Simulation summary

Ba1 Ca8 Pd1 [P-31m] was studied in r²SCAN, where its width of the clear window above the lowest plasmon equals 0.00 eV, its width of the hyperbolic range of photon energy equals 0.00 eV, its chroma C* equals 12, its lightness L* equals 88, its redness a* equals -3 and its yellowness b* equals 11. Within HSE, Cd1 Na4 P2 [C2] is found to have a calculated least direct gap of 1.21 eV. Within G0W0 with spin-orbit coupling, Be1 Se4 Zn3 [P-43m] is found to have a calculated band gap of 3.27 eV. Within DD-r²SCANH with spin-orbit coupling, HfZrO4 [P-4m2] is found to have an excess of the least direct gap over the band gap by DD-r2SCANH of 0.08 eV. F3 Rb1 Sn1 [Pnma] was studied in r²SCAN, where its formation energy equals -2.70 eV per atom. S3 Sc3 Se1 [Cm] (start: r²SCAN) was studied in G0W0@r²SCAN, where its lifetime of electrons at 2 eV by G0W0 equals 1.9 fs, its inelastic mean free path of electrons at 2 eV by G0W0 equals 0.3 nm, its lifetime of holes at 2 eV by G0W0 equals 21.4 fs, its inelastic mean free path of holes at 2 eV by G0W0 equals 5.5 nm and its inelastic mean free path of electrons at 5 eV by G0W0 equals 0.8 nm. The (101) surface of CuZn2Au3Si2Te8 [P-4] was studied in r²SCAN, where its surface energy equals 0.22 J/m². bismuth pyrotitanate [P212121] was studied in r²SCAN+rVV10, where its volume equals 12.8 Å³ per atom.